DFT results

When Cs2IBr [P4/mmm] is calculated with GGA-PBE, the excess enthalpy over a mechanical mixture of Pm-3m CsBr and Pm-3m CsI is 17.17 meV/atom.